| Formula | Symmetry | Theory | Remark | Energy relative to the Pnma phase [meV/atom] |
|---|---|---|---|---|
| Ni$_{2}$Ge | P4/nmm, no. 129 | MS1 | doubtful: it includes the strain energy of another functional's geometry | 34.74 |
| NaTi$_{2}$O$_{4}$ | Imm2, no. 44 | AM05 | doubtful: it includes the strain energy of another functional's geometry | 69.02 |